Calculated properties

Compound & Space group & Functional & Theoretical bandgap [eV] \\
\hline
tetragonal CaGeLi₂O₄ & I4̄2m, No. 121 & HSE06 & 6.13 \\
tetragonal NOSc₂ & I4₁/amd, No. 141 & PBEsol & 0.00 \\